Calculated properties

## Ag2ZnF4 (I-4)
SevenNet-0 (machine-learned potential) results
remark: without LO-TO splitting
highest-frequency Γ mode without LO–TO splitting: 432 cm-1

## SrLaGe4 (I-4m2)
GGA-PBEsol results
remark: without LO-TO splitting
highest-frequency Γ mode without LO–TO splitting: 254 cm-1

## LaAgCdSb2 (P3m1), pressurized to 2 GPa
HSE06 results
remark: without LO-TO splitting
highest-frequency Γ mode without LO–TO splitting: 149 cm-1

## In4SnO8 (C2/m), -0.8% uniaxial strain parallel to [001]
GGA-PBEsol results
remark: without LO-TO splitting
highest-frequency Γ mode without LO–TO splitting: 690 cm-1

## MgHg3SeTe3 (R3m)
PET-OMat-S (machine-learned potential) results
remark: without LO-TO splitting
highest-frequency Γ mode without LO–TO splitting: 248 cm-1

## Sr5S4Se (C2/m)
GGA-PBEsol results
remark: without LO-TO splitting
highest-frequency Γ mode without LO–TO splitting: 237 cm-1

## NiAs-type IrSn
GAM results
remark: without LO-TO splitting
highest-frequency Γ mode without LO–TO splitting: 157 cm-1

## Ga4Sn2TeS (I-4)
r²SCAN results
remark: without LO-TO splitting
highest-frequency Γ mode without LO–TO splitting: 246 cm-1